## tetragonal RuMn3Si in P4/nmm
r2SCAN results
volumetric swelling on nitrogen uptake: 2.0 %
average binding energy of interstitial N: 1.53 eV
energy above competing phases after full N insertion: 24 meV per atom
magnitude of the volume change per added N atom: 2.7 Å^3